Crystal, Method, Remark, Result, lab value
Bi(0001) on Li3PO4(010) (lithiophosphate structure), r2SCAN+rVV10 with HSE06 band edges, -, Ec − EF at the interface 4.86 eV, -
monolayer WSSe (S side down) on Ag(100), r2SCAN+rVV10 with HSE06 band edges, "this method failed a lab check: a barrier's change between two contacts, against spectra", Ec − EF at the interface 0.398 eV; EF − Ev at the interface 1.532 eV, -
Ga0.5Y0.5O0.91N0.39 on top of 4H-SiC, r2SCAN with hybrid band edges, a learned potential made the glass; this method failed a lab check: barrier for electrons, electron injection barrier -0.508 eV, -
Ni3Si/ZnO(10-10) interface, r2SCAN with HSE06 band edges, this method failed its lab check, Ec − EF at the interface 0.15 eV; EF − Ev at the interface 2.34 eV, -
Ca5Sb3/ZnO(0001) interface, r2SCAN with HSE06 band edges, this method failed its lab check, Ec − EF at the interface 0.08 eV; EF − Ev at the interface 2.42 eV, -
Fm-3m Au(111) on F-43m SiC(110), r2SCAN+rVV10 with HSE06 band edges, this method failed a lab check: a barrier's change between two metals on one substrate, Ec − EF at the interface 0.59 eV; EF − Ev at the interface 1.63 eV, "Au on SiC (4H): Schottky barrier for electrons 1.81 eV (Si-face, hydrogen-terminated before metallization, internal photoemission), Schottky barrier for holes 1.57 eV ((0001) face, p-type, I-V)"
tetragonal Cr5B3(001) on top of scheelite-type SrZnF4(001), r2SCAN+rVV10 with HSE06 band edges, this method failed a lab check: a barrier's change between two metals on one substrate, Ec − EF at the interface 0.60 eV; EF − Ev at the interface 7.06 eV, -
VPd2/InP(110) interface, r2SCAN with HSE06 band edges, this method failed its lab check, Ec − EF at the interface 0.30 eV; EF − Ev at the interface 1.03 eV, -
Ti0.8Ta0.2O2.1 on top of InSb, r2SCAN with hybrid band edges, a learned potential made the glass; this method failed its lab check, electron injection barrier 1.796 eV; hole injection barrier 3.053 eV, -
RuAl(110) on YVO4(110) (zircon structure), r2SCAN+rVV10 with HSE06 band edges, -, Ec − EF at the interface 0.50 eV, -
hexagonal Ta2AlC(0001) on top of cubic TbNiSb(110), r2SCAN+rVV10 with HSE06 band edges, this method failed a lab check: a barrier's change between two metals on one substrate; 4f levels left out, Ec − EF at the interface 0.10 eV; EF − Ev at the interface 0.34 eV, -
CaAl2 on InAlP2(001), r2SCAN with HSE06 band edges, this method failed its lab check, Ec − EF at the interface 0.73 eV; EF − Ev at the interface 1.50 eV, -
γ′-Cu3Al(100) on top of monoclinic ZnV2O6(001), r2SCAN+rVV10 with HSE06 band edges, this method failed a lab check: a barrier's change between two metals on one substrate, Ec − EF at the interface 0.59 eV; EF − Ev at the interface 3.00 eV, -
orthorhombic NiGe(001) on top of rock-salt HoN(100), r2SCAN+rVV10 with HSE06 band edges, this method failed a lab check: a barrier's change between two metals on one substrate; 4f levels left out, Ec − EF at the interface -0.30 eV; EF − Ev at the interface 1.13 eV, -
Fm-3m VH2(110) on P63/m AcBr3(10-11), r2SCAN+rVV10 with HSE06 band edges, this method failed a lab check: a barrier's change between two metals on one substrate, Ec − EF at the interface 1.77 eV; EF − Ev at the interface 3.16 eV, -
La5Si3/diamond(001) interface, r2SCAN with HSE06 band edges, this method failed its lab check, Ec − EF at the interface 4.19 eV; EF − Ev at the interface 1.11 eV, -
fluorite-type NiSi2(111) on top of rock-salt LuN(100), r2SCAN+rVV10 with HSE06 band edges, this method failed a lab check: a barrier's change between two metals on one substrate, Ec − EF at the interface -0.12 eV; EF − Ev at the interface 1.18 eV, -
ScRh3/BeTe(001) interface, r2SCAN with HSE06 band edges, this method failed its lab check, Ec − EF at the interface 1.95 eV; EF − Ev at the interface 0.46 eV, -
Mg0.7Si0.3O1.3 on top of Si, r2SCAN with hybrid band edges, a learned potential made the glass; this method failed its lab check, electron injection barrier 1.453 eV; hole injection barrier 4.456 eV, -
tetragonal TiAl3(112) on top of trigonal AlPO4(10-10), r2SCAN+rVV10 with HSE06 band edges, this method failed a lab check: a barrier's change between two metals on one substrate, Ec − EF at the interface 1.22 eV; EF − Ev at the interface 6.62 eV, -
NiSi2/AlSb(001) interface, r2SCAN with HSE06 band edges, this method failed a lab check: a barrier's change between two contacts on one III–V crystal; this method failed a lab check: a barrier's change between two nitrides or other such compounds on Si or Ge, Ec − EF at the interface 0.85 eV; EF − Ev at the interface 0.72 eV, -
Rh/H-terminated diamond(111) interface, r2SCAN with HSE06 band edges, this method failed its lab check, Ec − EF at the interface 4.60 eV; EF − Ev at the interface 0.69 eV, -
P-3m1 PtSe2(0001) on R3m MoS2(0001), r2SCAN+rVV10 with HSE06 band edges, this method failed a lab check: a barrier's change between two metals on one substrate, Ec − EF at the interface 0.65 eV; EF − Ev at the interface 0.76 eV, -
TiO1.71N0.19 on top of InAs, r2SCAN with hybrid band edges, a learned potential made the glass; this method failed its lab check, electron injection barrier 1.742 eV; hole injection barrier 1.933 eV, -
ScAs on GaN(0001), r2SCAN with HSE06 band edges, this method failed its lab check, Ec − EF at the interface 2.09 eV; EF − Ev at the interface 1.06 eV, -
TiN/AlN(0001) interface, r2SCAN with HSE06 band edges, this method failed its lab check, Ec − EF at the interface 3.37 eV; EF − Ev at the interface 2.24 eV, -
hexagonal Ti(0001) on top of rhombohedral B6P(0001), r2SCAN+rVV10 with HSE06 band edges, this method failed a lab check: a barrier's change between two metals on one substrate, Ec − EF at the interface 1.02 eV; EF − Ev at the interface 2.18 eV, -
AgMg(110) on ZrO2(210) (polar orthorhombic hafnia structure), r2SCAN+rVV10 with HSE06 band edges, -, Ec − EF at the interface 1.10 eV, -
V/β-Ga2O3(100) interface, r2SCAN with HSE06 band edges, this method failed its lab check, Ec − EF at the interface 0.03 eV; EF − Ev at the interface 4.16 eV, -
rhombohedral Y2C(10-14) on top of cubic ZnS(110), r2SCAN+rVV10 with HSE06 band edges, this method failed a lab check: a barrier's change between two metals on one substrate, Ec − EF at the interface 1.41 eV; EF − Ev at the interface 2.00 eV, -
Al0.7P0.3O1.8 on top of GaN, r2SCAN with hybrid band edges, a learned potential made the glass; this method failed a lab check: barrier for electrons, electron injection barrier 3.316 eV, -
WGe2/AlN(000-1) interface, r2SCAN with HSE06 band edges, this method failed its lab check, Ec − EF at the interface 2.56 eV; EF − Ev at the interface 3.05 eV, -